Calculated properties

Compound	Symmetry	System	Method	Result
rhombohedral TiCo<sub>2</sub>Al<sub>2</sub>	#160	substitutional gallium impurity at the cobalt site (next to 6 Al and 6 Co), 1 in every 14 substituted	r2SCAN	density of states N(E) averaged over approximately E<sub>F</sub> ± 0.4 eV 0.807 states/eV per atom; DOS spin polarization near E<sub>F</sub> -22.97 %; net spin magnetic moment per cell 12.56 μ_B; maximum local spin moment 1.066 μ_B
WRuIr2O8	Cmm2	neutral Ir vacancy (site 2 of 2), 24-atom cell	PBEsol	density of states N(E) averaged over approximately E<sub>F</sub> ± 0.4 eV 0.456 states/eV per atom
monoclinic Mo<sub>5</sub>Si<sub>3</sub>	#15	substitutional magnesium impurity at the molybdenum site (15-fold site), 1 in every 20 substituted	SOGGA	density of states N(E) averaged over approximately E<sub>F</sub> ± 0.4 eV 0.608 states/eV per atom
CaPd2GeSi	I4mm	Sn substituting for Si, 1 in 5	SG4	density of states N(E) averaged over approximately E<sub>F</sub> ± 0.4 eV 0.509 states/eV per atom
tetragonal Pd<sub>5</sub>AgSi	#123	substitutional cadmium impurity at the silver site, 1 in every 4 substituted	HISS	density of states N(E) averaged over approximately E<sub>F</sub> ± 0.4 eV 0.238 states/eV per atom
orthorhombic Sr<sub>2</sub>Rh<sub>5</sub>Ge<sub>4</sub>	#69	neutral vacancy on the rhodium sublattice (site 3 of 3), periodic cell with 33 atoms	r2SCAN	density of states N(E) averaged over approximately E<sub>F</sub> ± 0.4 eV 0.384 states/eV per atom
tetragonal Ca<sub>2</sub>ZnGa<sub>7</sub>	#115	neutral zinc-on-gallium antisite (site 1 of 5), periodic cell with 30 atoms	PBEsol	density of states N(E) averaged over approximately E<sub>F</sub> ± 0.4 eV 0.259 states/eV per atom
K3ScTa2O9	P-3m1	-	WC	density of states N(E) averaged over approximately E<sub>F</sub> ± 0.4 eV 0.558 states/eV per atom
trigonal Sr<sub>3</sub>AuIn<sub>3</sub>Ge<sub>2</sub>	#157	-	PBEsol	density of states N(E) averaged over approximately E<sub>F</sub> ± 0.4 eV 0.269 states/eV per atom
Ti6Al2N	P-3m1	Ge substituting for Al, 1 in 6	BEEF-vdW	density of states N(E) averaged over approximately E<sub>F</sub> ± 0.4 eV 1.014 states/eV per atom
orthorhombic Ti<sub>4</sub>Ag<sub>2</sub>Al<sub>9</sub>Fe	#65	middle one of the dopant pairs	PBEsol	density of states N(E) averaged over approximately E<sub>F</sub> ± 0.4 eV 0.553 states/eV per atom; DOS spin polarization near E<sub>F</sub> -12.76 %; net spin magnetic moment per cell 3.463 μ_B; maximum local spin moment 1.946 μ_B
MgHfPtZn	F-43m	Al substituting for Pt, 12.5% Al	HSE06	density of states N(E) averaged over approximately E<sub>F</sub> ± 0.4 eV 0.273 states/eV per atom
YbCu4Al8	Immm	neutral Yb-on-Cu antisite, 26-atom cell	HSEsol	density of states N(E) averaged over approximately E<sub>F</sub> ± 0.4 eV 0.264 states/eV per atom
monoclinic Mg<sub>2</sub>YIn<sub>3</sub>	#12	substitutional tin impurity at the indium site (next to 4 In, 4 Mg and 4 Y), 1 in every 18 substituted	PBEsol	density of states N(E) averaged over approximately E<sub>F</sub> ± 0.4 eV 0.399 states/eV per atom
cubic TaCo<sub>2</sub>Al	#225	substitutional palladium impurity at the aluminum site, 1 in every 8 substituted	BEEF-vdW	density of states N(E) averaged over approximately E<sub>F</sub> ± 0.4 eV 0.504 states/eV per atom; DOS spin polarization near E<sub>F</sub> 30.82 %; net spin magnetic moment per cell 12.99 μ_B; maximum local spin moment 0.922 μ_B
trigonal ZrTi<sub>4</sub>NbN<sub>6</sub>	#156	neutral vacancy on the niobium sublattice, periodic cell with 48 atoms	r²SCAN+D3(BJ)-ATM	density of states N(E) averaged over approximately E<sub>F</sub> ± 0.4 eV 0.379 states/eV per atom